First-principles data

Formula, System, Theory, Remark, Moment on the Mn solute atom [μ_B]
Mn-containing symmetric tilt CSL boundary Σ13 (431)[-111] in fcc-Cu, "substituting for Cu, 1.02 solute atoms per nm²", PBEsol, -, 3.83
Mn substituting for Ru at the Σ3 (112)[1-10] symmetric tilt grain boundary in CsCl-type RuAl, 1.15 solute atoms per nm², PBEsol, -, 2.95
Mn at the Σ3 (111)[1-10] symmetric tilt grain boundary in bcc Mo, "substituting for Mo, 1.45 solute atoms per nm²", LDA, the functionals differ on the solute's moment, 0.00